[r²SCAN] Ta₂V₄C₃As₃ (C2/c, monoclinic): electrons per atom (filled shells, Ta 5d) = 3.9, electrons per atom (filled shells, V 3d) = 3.9, band centre from the Fermi level (filled shells, V 3d) = -2.79 eV, electrons per atom (filled shells, C 2p) = 3.3, band centre from the Fermi level (filled shells, C 2p) = -4.72 eV, electrons per atom (filled shells, As 4s) = 1.6